{"formula": "LiN", "sg": "P6/m, #175", "xc": "r²SCAN", "formation energy [eV/atom]": -0.34}